Calculated properties

We ran GGA-PBEsol on Mg2Cd6S7Se (space group P3m1) and found that its hole mass (harmonic mean over directions) is 0.446 m_e and its median energy of the optical transitions is 5.686 eV.
We ran r2SCAN meta-GGA on CdCa2O3 (space group C2/c) (remark: doubtful) and found that its hole mass (harmonic mean over directions) is 1.643 m_e.
When Al2TeO6 (space group P-31m) (+3% biaxial strain in the (11-20) plane, other dimensions held) is calculated with r2SCAN meta-GGA, the hole mass (harmonic mean over directions) is 0.892 m_e, the energy relative to the unstrained cell is 28.35 meV/atom and the mean in-plane stress, positive in tension is 15.75 GPa.
When LaNaK2F6 (space group I4/m) (-1.5% biaxial strain in the (001) plane) is calculated with r2SCAN meta-GGA (remark: doubtful), the hole mass (harmonic mean over directions) is 3.417 m_e.
We ran r2SCAN meta-GGA on Sn2PbSrO6 (space group I-42m) (+1.5% biaxial strain in the (100) plane) and found that its hole mass (harmonic mean over directions) is 1.330 m_e, its median energy of the optical transitions is 7.509 eV, its energy relative to the unstrained cell is 5.161 meV/atom and its mean in-plane stress, positive in tension is 4.294 GPa.
When Bi3SbS3 (space group P21/m) is calculated with r2SCAN meta-GGA, the hole mass (harmonic mean over directions) is 0.354 m_e.
When ScF3 (space group P63/mmc) (on the lattice of YF3) is calculated with SCAN, the hole mass (harmonic mean over directions) is 2.747 m_e.
We ran HLE17 on InAlGa4N6 (space group R3) and found that its hole mass (harmonic mean over directions) is 0.549 m_e.
When NiMnTe (space group R3m) is calculated with r2SCAN meta-GGA, the hole mass (harmonic mean over directions) is 0.140 m_e and the largest spin moment on one atom is 3.995 μB.
We ran MGGAC on CoPbKH6 (space group Cm) (remark: doubtful) and found that its hole mass (harmonic mean over directions) is 1.927 m_e.
When Zn2CdMg2O5 (space group I-4m2) is calculated with LMBJ, the hole mass (harmonic mean over directions) is 2.484 m_e.
When Al7P5As2 (space group R3m) is calculated with mTASK, the hole mass (harmonic mean over directions) is 0.470 m_e.
We ran PBEsol+U on SnCr2CdO6 (space group R3) (remark: doubtful) and found that its hole mass (harmonic mean over directions) is 3.450 m_e.
We ran DFT-LDA on C5H5FBrN (space group P21/m) (at 3 GPa) and found that its hole mass (harmonic mean over directions) is 1.920 m_e.
When GaZnAgS3 (space group Cm) (-1% biaxial strain in the (001) plane) is calculated with mBJ (remark: doubtful), the hole mass (harmonic mean over directions) is 1.390 m_e.
We ran DFT-LDA on CTe2 (space group Pa-3) and found that its hole mass (harmonic mean over directions) is 0.451 m_e.